DFT results

We ran r²SCAN on Al2TeS4 (I4/m) and found that its gap slope with pressure is -57.3 meV/GPa, its calculated gap slope with log volume is 1.14 eV and its hydrostatic bulk modulus is 19.9 GPa.
When C13H9N5O5Zn (C2/c) is calculated with r2SCAN+rVV10, the gap slope with pressure is -78.8 meV/GPa, the calculated gap slope with log volume is 1.84 eV, the calculated least direct gap slope with log volume is 1.33 eV and the hydrostatic bulk modulus is 23.3 GPa.
We ran r2SCAN+rVV10 on C8H26Br6O4S4Te (P-1) and found that its gap slope with pressure is -89.2 meV/GPa, its calculated gap slope with log volume is 0.96 eV, its calculated least direct gap slope with log volume is 0.78 eV and its hydrostatic bulk modulus is 10.7 GPa.
We ran r2SCAN+rVV10 on HgCdS2 (Pmn21) and found that its gap slope with pressure is 28.7 meV/GPa, its calculated gap slope with log volume is -1.79 eV, its calculated least direct gap slope with log volume is -1.79 eV and its hydrostatic bulk modulus is 62.2 GPa.
When K2MgZn2Se4 (C2/m) is calculated with r2SCAN+rVV10, the gap slope with pressure is 64.2 meV/GPa, the calculated gap slope with log volume is -2.15 eV, the calculated least direct gap slope with log volume is -1.69 eV and the hydrostatic bulk modulus is 33.5 GPa.
When RbDy(SO4)2 (Pnna) is calculated with r²SCAN (remark: 4f levels left out), the gap slope with pressure is 56.5 meV/GPa, the calculated gap slope with log volume is -2.01 eV, the calculated least direct gap slope with log volume is -2.01 eV and the hydrostatic bulk modulus is 35.6 GPa.
We ran r²SCAN on CuScSnTe2Se (Cmcm) and found that its gap slope with pressure is -23.6 meV/GPa, its calculated gap slope with log volume is 1.25 eV, its calculated least direct gap slope with log volume is 0.85 eV and its hydrostatic bulk modulus is 53.0 GPa.
We ran r2SCAN+rVV10 on C12H10Br2FeN2O6 (P2_1/c) and found that its gap slope with pressure is -46.1 meV/GPa, its calculated gap slope with log volume is 1.07 eV, its calculated least direct gap slope with log volume is 1.09 eV, its log moment slope with log volume is -0.14 and its hydrostatic bulk modulus is 23.3 GPa.